Computed values

According to r2SCAN ΔSCF on r2SCAN+rVV10 geometries, a W atom (bonded to 6 F, and to O of the surface) of intact adsorbed WF6 on pristine monoclinic ZrO₂(-111) (areal coverage of 0.75 per square nanometer) (remark: not checked against measurements; at best metastable, as a reacted form is lower; less sure for a transition metal in a compound) has a W 4f7/2 initial-state shift vs. W bound to 6 F in WF₆(g) of -0.87 eV.